Simulation summary

formula  space group  system  method  result  experiment
monoclinic Ge2AsTe4  C2/m  -  r2SCAN+rVV10  crystallographic density D_x 6.20 g/cm3; E_compound − E_competing phases 81 meV/atom; crystal binding energy relative to isolated atoms 2.99 eV/atom; density of states at the Fermi energy 0.32 per eV per atom  -
orthorhombic Cu3Ni2La3C  Cmcm  non-spin-polarized  DFT (r2SCAN)  crystallographic density D_x 7.22 g/cm3; crystal binding energy relative to isolated atoms 4.59 eV/atom; density of states at the Fermi energy 0.482 per eV per atom  -
trigonal Sn3Te2Se  P-3m1  -  DFT-PBEsol  crystallographic density D_x 6.51 g/cm3; E_compound − E_competing phases 6 meV/atom; density of states at the Fermi energy 0.01 per eV per atom  -
orthorhombic Lu2EuO4  Pnma  -  DFT (r2SCAN)  crystallographic density D_x 9.77 g/cm3; E_compound − E_competing phases -1 meV/atom; crystal binding energy relative to isolated atoms 6.80 eV/atom  -
Ta3S4  P-3m1  -  DFT (r2SCAN)  crystallographic density D_x 9.18 g/cm3; E_compound − E_competing phases 187 meV/atom; crystal binding energy relative to isolated atoms 6.08 eV/atom; density of states at the Fermi energy 0.43 per eV per atom  -
HfTa5Mo6  Immm  -  DFT (r2SCAN)  crystallographic density D_x 13.63 g/cm3; E_compound − E_competing phases 36 meV/atom; crystal binding energy relative to isolated atoms 6.81 eV/atom; density of states at the Fermi energy 0.84 per eV per atom  -
monoclinic Hf2CsBr9  P2/c  -  r2SCAN+rVV10  crystallographic density D_x 5.07 g/cm3; E_compound − E_competing phases 0 meV/atom; crystal binding energy relative to isolated atoms 3.99 eV/atom  -
rhombohedral TiEuAs2  R-3m  -  DFT (r2SCAN)  crystallographic density D_x 6.65 g/cm3; E_compound − E_competing phases -28 meV/atom; crystal binding energy relative to isolated atoms 4.39 eV/atom; density of states at the Fermi energy 0.45 per eV per atom  -
triclinic NiBe35Se36  P1  -  DFT (r2SCAN)  crystallographic density D_x 4.10 g/cm3; E_compound − E_competing phases 94 meV/atom; crystal binding energy relative to isolated atoms 4.00 eV/atom  -
orthorhombic Ni2AcGe  Pnma  -  DFT (r2SCAN)  crystallographic density D_x 9.47 g/cm3; E_compound − E_competing phases 70 meV/atom; crystal binding energy relative to isolated atoms 4.63 eV/atom; density of states at the Fermi energy 0.40 per eV per atom  -
tetragonal Ga2BeS4  I-4  -  DFT (r2SCAN)  crystallographic density D_x 3.41 g/cm3; E_compound − E_competing phases 6 meV/atom; crystal binding energy relative to isolated atoms 3.97 eV/atom  -
hexagonal Bi2MnY6  P-62m  -  DFT (r2SCAN)  crystallographic density D_x 6.35 g/cm3; E_compound − E_competing phases -51 meV/atom; crystal binding energy relative to isolated atoms 4.19 eV/atom; density of states at the Fermi energy 0.30 per eV per atom  -
monticellite (MgCaSiO4)  Pnma  -  DFT (r2SCAN)  crystallographic density D_x 3.06 g/cm3; E_compound − E_competing phases -14 meV/atom; crystal binding energy relative to isolated atoms 6.05 eV/atom  density 3.046 g/cm³ (monticellite, 298 K)
YBiOSe2  P4/nmm  -  r2SCAN+D4  crystallographic density D_x 6.69 g/cm3; E_compound − E_competing phases 57 meV/atom  -
triclinic MoAg2O4  P-1  -  DFT (r2SCAN)  crystallographic density D_x 6.26 g/cm3; E_compound − E_competing phases 18 meV/atom; crystal binding energy relative to isolated atoms 4.54 eV/atom  MoAg2O4 (cubic, Fd-3m): density 6.18 g/cm³ (298 K)
rhombohedral Ga2Co5Sm2  R-3m  -  DFT (r2SCAN)  crystallographic density D_x 8.82 g/cm3; E_compound − E_competing phases 105 meV/atom; density of states at the Fermi energy 0.56 per eV per atom  -
cubic DyBa2SbO6  Fm-3m  -  DFT (r2SCAN)  crystallographic density D_x 7.24 g/cm3; E_compound − E_competing phases -110 meV/atom  density 7.259 g/cm³ (cubic)
rhombohedral Bi2GeSe4  R3m  -  r2SCAN+D4  crystallographic density D_x 6.93 g/cm3; E_compound − E_competing phases 45 meV/atom  -
cubic Sc32SiSb31  Im-3m  -  DFT-PBEsol  crystallographic density D_x 6.00 g/cm3; E_compound − E_competing phases 326 meV/atom; density of states at the Fermi energy 1.17 per eV per atom  -
cubic Ni24Ge8N  Pm-3m  non-spin-polarized  DFT (r2SCAN)  crystallographic density D_x 9.17 g/cm3; crystal binding energy relative to isolated atoms 4.66 eV/atom; density of states at the Fermi energy 0.683 per eV per atom  -
As4Se3  Pnma  -  r2SCAN+rVV10  crystallographic density D_x 4.49 g/cm3; E_compound − E_competing phases 20 meV/atom; crystal binding energy relative to isolated atoms 2.98 eV/atom  -
Ruddlesden–Popper Sn2Ba3O7  -  -  DFT (r2SCAN)  crystallographic density D_x 6.81 g/cm3; E_compound − E_competing phases -1 meV/atom; crystal binding energy relative to isolated atoms 5.23 eV/atom  -
rhombohedral Ni9U2Ho  R-3m  -  DFT (r2SCAN)  crystallographic density D_x 11.81 g/cm3; E_compound − E_competing phases -2 meV/atom; density of states at the Fermi energy 0.78 per eV per atom  -
rhombohedral Ti8C2N3  R-3m  -  DFT (r2SCAN)  crystallographic density D_x 4.84 g/cm3; E_compound − E_competing phases 45 meV/atom; crystal binding energy relative to isolated atoms 6.47 eV/atom; density of states at the Fermi energy 0.49 per eV per atom  -
orthorhombic KGe2N3  Cmc21  -  r2SCAN+rVV10  crystallographic density D_x 4.83 g/cm3; E_compound − E_competing phases -91 meV/atom; crystal binding energy relative to isolated atoms 4.24 eV/atom  -
monoclinic Mo2Y5O12  C2  -  r2SCAN+U  crystallographic density D_x 5.48 g/cm3; E_compound − E_competing phases -6 meV/atom  -
tetragonal VMg4O5  I4/m  -  r2SCAN+rVV10  crystallographic density D_x 4.05 g/cm3; E_compound − E_competing phases 25 meV/atom; crystal binding energy relative to isolated atoms 5.51 eV/atom  -
monoclinic GeSiTe3  P21/c  -  r2SCAN+rVV10  crystallographic density D_x 4.82 g/cm3; E_compound − E_competing phases 86 meV/atom; crystal binding energy relative to isolated atoms 3.27 eV/atom  -
tetragonal BaLi2Se2  I4/mmm  -  DFT (r2SCAN)  crystallographic density D_x 4.41 g/cm3; E_compound − E_competing phases 32 meV/atom  -
tetragonal Pt4Pd  I4/m  -  DFT (r2SCAN)  crystallographic density D_x 19.38 g/cm3; E_compound − E_competing phases 3 meV/atom; crystal binding energy relative to isolated atoms 5.36 eV/atom; density of states at the Fermi energy 1.70 per eV per atom  -
cubic Al12Mg16Y  I-43m  -  DFT (r2SCAN)  crystallographic density D_x 2.33 g/cm3; E_compound − E_competing phases 6 meV/atom; crystal binding energy relative to isolated atoms 2.65 eV/atom; density of states at the Fermi energy 0.39 per eV per atom  -
rhombohedral Nb15SnSr24O64  R3m  -  DFT (r2SCAN)  crystallographic density D_x 4.71 g/cm3; E_compound − E_competing phases 86 meV/atom; crystal binding energy relative to isolated atoms 6.19 eV/atom; density of states at the Fermi energy 0.18 per eV per atom  -